monoclinic Ga3IrZr2 in #8; r2SCAN; electric field gradient Vzz at Ir: 13.7 ×10²¹ V/m²; EFG asymmetry parameter η at the Ir site: 0.96; Ir quadrupolar coupling constant CQ (absolute value): 270 MHz; maximum iridium nuclear quadrupole resonance (NQR) frequency: 154 MHz
spinel Sn3N4 in #227; MS2; calculated energy band gap: 0.6 eV; vs measured: band gap = 1.6 eV (γ, spinel, direct, approximate)